Calculated properties

* Y2Mo4O15 in P21/c, no. 14, 300 K: r2SCAN meta-GGA κ_lat (a axis) 1.4 W/(m·K), κ_ph ∥ b 1.7 W/(m·K), lattice thermal conductivity along the c axis 1.3 W/(m·K)
* Li2CN2 in I4/mmm, no. 139, 300 K: r2SCAN meta-GGA phononic part of the thermal conductivity 23 W/(m·K), lattice contribution to thermal conductivity in the isotopically pure limit 23 W/(m·K), lattice thermal conductivity at a crystallite size of 100 nm 15 W/(m·K), lattice contribution to the thermal diffusivity 10 mm²/s, specific-heat-weighted anharmonic phonon linewidth in percent of frequency 1.5
* YScGe2O7 in C2, no. 5, 300 K: r2SCAN meta-GGA phononic part of the thermal conductivity 3.1 W/(m·K), lattice contribution to thermal conductivity in the isotopically pure limit 3.2 W/(m·K), lattice thermal conductivity at a crystallite size of 100 nm 2.6 W/(m·K), lattice contribution to the thermal diffusivity 1.3 mm²/s, specific-heat-weighted anharmonic phonon linewidth in percent of frequency 3.0
* Na2Zn(PO4)(OH) in P21/c, no. 14, 300 K: r2SCAN meta-GGA κ_lat (a axis) 1.8 W/(m·K), κ_ph ∥ b 1.6 W/(m·K), lattice thermal conductivity along the c axis 1.5 W/(m·K)
* Cs2UO2Cl4 in C2/m, no. 12, 300 K: r2SCAN+rVV10 phononic part of the thermal conductivity 0.56 W/(m·K), lattice thermal conductivity at a crystallite size of 100 nm 0.49 W/(m·K), lattice contribution to the thermal diffusivity 0.42 mm²/s, specific-heat-weighted anharmonic phonon linewidth in percent of frequency 4.9
* Cu3VO6 in Cmc21, no. 36, 300 K: r2SCAN meta-GGA phononic part of the thermal conductivity 2.3 W/(m·K), lattice contribution to thermal conductivity in the isotopically pure limit 2.3 W/(m·K), lattice thermal conductivity at a crystallite size of 100 nm 2.0 W/(m·K), lattice contribution to the thermal diffusivity 0.91 mm²/s, specific-heat-weighted anharmonic phonon linewidth in percent of frequency 3.7
* dwornikite (NiSO4·H2O), 300 K: r2SCAN+U κ_lat (a axis) 6.8 W/(m·K), κ_ph ∥ b 5.9 W/(m·K), lattice thermal conductivity along the c axis 5.8 W/(m·K)
* NiPt(CN)6 in Fm-3m, at 300 K: r2SCAN meta-GGA phononic part of the thermal conductivity 8.8 W/(m·K), lattice contribution to thermal conductivity in the isotopically pure limit 8.9 W/(m·K), lattice thermal conductivity at a crystallite size of 100 nm 6.4 W/(m·K), lattice contribution to the thermal diffusivity 6.2 mm²/s, specific-heat-weighted anharmonic phonon linewidth in percent of frequency 1.2
* Rb2MnH5 in P4/mmm, no. 123, 300 K: r2SCAN meta-GGA phononic part of the thermal conductivity 2.5 W/(m·K), lattice contribution to thermal conductivity in the isotopically pure limit 2.5 W/(m·K), lattice thermal conductivity at a crystallite size of 100 nm 1.9 W/(m·K), lattice contribution to the thermal diffusivity 1.9 mm²/s
* CaFeSn(PO4)3 in R3c, no. 161, 300 K: r2SCAN+U κ_lat (a axis) 2.3 W/(m·K), κ_ph ∥ b 2.3 W/(m·K), lattice thermal conductivity along the c axis 1.9 W/(m·K)
* KGaP4O12 in C2/m, no. 12, 300 K: r2SCAN meta-GGA κ_lat (a axis) 2.1 W/(m·K), κ_ph ∥ b 0.94 W/(m·K), lattice thermal conductivity along the c axis 1.8 W/(m·K)
* MnPtSnO6 in P42nm, no. 102, 300 K: r2SCAN+U phononic part of the thermal conductivity 21 W/(m·K), lattice contribution to thermal conductivity in the isotopically pure limit 21 W/(m·K), lattice thermal conductivity at a crystallite size of 100 nm 12 W/(m·K), lattice contribution to the thermal diffusivity 7.5 mm²/s, isochoric heat capacity Cv 2.76 MJ/(m³ K), specific-heat-weighted anharmonic phonon linewidth in percent of frequency 0.72